the magnesium cadmium mercury sulfide MgCd₂HgS₄ (space group Pm, no. 6) (uniaxial strain ε = -1.2% along [001]) was studied in DFT-r2SCAN, where its strain energy equals 0.532 meV per atom and its uniaxial stress (+ tensile, − compressive) equals -0.564 GPa.
CdI2-type SiS₂ (uniaxial strain ε = +0.5% along [112̄0]) was studied in rev-vdW-DF2, where its strain energy equals 0.242 meV per atom and its uniaxial stress (+ tensile, − compressive) equals 0.923 GPa.
the hafnium oxide HfO₂ (space group P4₂/nmc, no. 137) (under +1.8% shear between [001] and [110]) was studied in PET-MAD-S 1.6 (machine-learned potential), where its strain energy equals 0.228 meV per atom and its stress in shear equals 0.312 GPa.
Within vdW-DF2, Ag₂CdGeSe₃Te (space group Cm, no. 8) ((010) in-plane biaxial strain of +1.6%, no out-of-plane cell relaxation) is found to have a strain energy of 3.882 meV per atom and an average in-plane stress (tensile positive) of 1.202 GPa.
the strontium cadmium antimonide Sr₂CdSb₂ (space group Cmc2₁, no. 36) (uniaxial strain ε = -1% along [001]) was studied in AM05, where its strain energy equals 0.294 meV per atom and its uniaxial stress (+ tensile, − compressive) equals -0.217 GPa.
MgScNO (space group P4/mmm) (-2.4% uniaxial strain along [001]) was studied in SCAN, where its strain energy equals 7.283 meV per atom and its uniaxial stress (+ tensile, − compressive) equals -9.299 GPa.
the lead cadmium tin sulfide Pb₂CdSn₂S₅ (space group R3̄m, no. 166) (ε_biax = +1.5% in the (0001) plane) was studied in WC, where its strain energy equals 3.145 meV per atom and its average in-plane stress (tensile positive) equals 1.332 GPa.
Within DFT-PBEsol, Ga₂AlNP₂ (space group Imm2, no. 44) (ε_biax = -3% in the (001) plane) is found to have a strain energy of 16.76 meV per atom and an average in-plane stress (tensile positive) of -5.377 GPa.
Na₃MoO₃F₃ (space group R3, no. 146) (ε_biax = -1.5% in the (0001) plane) was studied in DFT-PBEsol, where its strain energy equals 1.852 meV per atom and its average in-plane stress (tensile positive) equals -1.510 GPa.
ordered Mg₀.₇₅Zn₀.₂₅O (space group R3̄m, no. 166) (uniaxial strain ε = -1.6% along [11̄00]) was studied in DFT-r2SCAN, where its strain energy equals 2.419 meV per atom and its uniaxial stress (+ tensile, − compressive) equals -5.025 GPa.
BN (space group F-43m) (+3.6% uniaxial strain along [111]) was studied in SCAN, where its strain energy equals 21.77 meV per atom and its uniaxial stress (+ tensile, − compressive) equals 31.94 GPa.
Within PET-OMat-S (machine-learned potential), NiCuAl (space group Cmcm) (+2.4% biaxial strain in the (010) plane) is found to have a strain energy of 10.82 meV per atom and an average in-plane stress (tensile positive) of 5.765 GPa.
Ca2HgF6 (space group Immm) (-2.4% biaxial strain in the (001) plane) was studied in DFT (LDA), where its strain energy equals 7.715 meV per atom and its average in-plane stress (tensile positive) equals -4.094 GPa.
the potassium lanthanum niobium oxide KLa₂NbO₆ (space group C2/m, no. 12) ((010) in-plane biaxial strain of +3%, no out-of-plane cell relaxation) was studied in DFT-PBEsol, where its strain energy equals 17.38 meV per atom and its average in-plane stress (tensile positive) equals 5.347 GPa.
ZrSSe (space group P2₁/m, no. 11) (ε_biax = +0.75% in the (100) plane) was studied in rVV10, where its strain energy equals 1.158 meV per atom and its average in-plane stress (tensile positive) equals 0.989 GPa.
Within DFT-PBEsol, Rb4I3BrF4 (space group Amm2) (+1.5% uniaxial strain along [001]) is found to have a strain energy of 0.958 meV per atom and a uniaxial stress (+ tensile, − compressive) of 0.689 GPa.
Within PET-MAD-S 1.6 (machine-learned potential), intermetallic NiAuPb₂ (space group P3̄m1, no. 164) (ε_biax = -2.4% in the (101̄0) plane) is found to have a strain energy of 8.786 meV per atom and an average in-plane stress (tensile positive) of -2.772 GPa.
Within DFT (LDA), AlBN2 (space group R3m) (-0.8% uniaxial strain along [0001]) is found to have a strain energy of 1.095 meV per atom and a uniaxial stress (+ tensile, − compressive) of -5.471 GPa.
Within SevenNet-l3i5 (machine-learned potential), intermetallic Pt₂Pd₃ (space group I4/mmm, no. 139) ((110) in-plane biaxial strain of +1.5%, no out-of-plane cell relaxation) is found to have a strain energy of 8.234 meV per atom and an average in-plane stress (tensile positive) of 5.410 GPa.
Tl₂Ga₂Se₃Te (space group R3m, no. 160) (ε_biax = +1.6% in the (0001) plane) was studied in r²SCAN+D3(BJ)-ATM, where its strain energy equals 3.664 meV per atom and its average in-plane stress (tensile positive) equals 1.215 GPa.
Within DFT-PBEsol, hexagonal InGaO₃ (ε_biax = -0.8% in the (112̄0) plane) is found to have a strain energy of 1.227 meV per atom and an average in-plane stress (tensile positive) of -2.108 GPa.
Within r²SCAN-L, AcLaTl₂Se₂S₂ (space group P2/m, no. 10) (under +2.25% shear between [010] and [100]) is found to have a strain energy of 1.205 meV per atom and a stress in shear of 0.544 GPa.
Within rMS-RPBEl, Cs₃TeO₄F (space group P4̄3m, no. 215) ((111) in-plane biaxial strain of +3%, no out-of-plane cell relaxation) is found to have a strain energy of 3.658 meV per atom and an average in-plane stress (tensile positive) of 0.725 GPa.
Sr₂OIBr (space group Ima2, no. 46) (ε_biax = +1.5% in the (100) plane) was studied in DFT-PBEsol, where its strain energy equals 1.836 meV per atom and its average in-plane stress (tensile positive) equals 0.632 GPa.